First-principles data

| crystal | space group | theory | result |
|---|---|---|---|
| NiAs-type titanium monoantimonide(10-10) slab | P6<sub>3</sub>/mmc, No. 194 | GGA-PBEsol | E<sub>vac</sub> − E<sub>F</sub> 4.51 eV |
| CrTiTe<sub>4</sub> | C2/m, No. 12 | r2SCAN+rVV10 | interlayer sliding barrier 3.32 meV/Å²; interlayer sliding barrier (at the harder gap if there are two) 3.32 meV/Å² |